Crystal  Space group  System  Method  Result
Ba2In2O5 (barium indate)  I-42m  -  GGA-PBEsol  bulk modulus K 98 GPa
LaTiPt2Zn  I-4m2  +2.25% biaxial strain in the (100) plane  HSE06 hybrid DFT  calculated band-gap energy 0.00 eV